{"formula": "LaPdPt", "sg": "Imma", "xc": "DFT (r2SCAN)", "Re εr at 633 nm wavelength": -1.2, "imaginary part of the dielectric function at 633 nm": 23}
{"formula": "CaYGa3", "sg": "Cmcm", "xc": "DFT (r2SCAN)", "worst-axis ρ0λ [×10⁻¹⁶ Ω m²]": 59.3}
{"formula": "Au2Cl6Se", "sg": "C2/c", "xc": "r²SCAN+rVV10", "number of electrons in occupied 5d states per Au atom": 9.6, "occupied Au 5d band center relative to the valence band maximum [eV]": -2.59, "number of electrons in occupied 4p states per Se atom": 2.9, "number of electrons in occupied 3p states per Cl atom": 5.3, "occupied Cl 3p band center relative to the valence band maximum [eV]": -3.50}
{"formula": "O6Rb3RuSr2", "sg": "C2/m", "xc": "DFT (r2SCAN)", "valence-band separation Ev1 − Ev2 within the VBM spin channel [eV]": 0.00}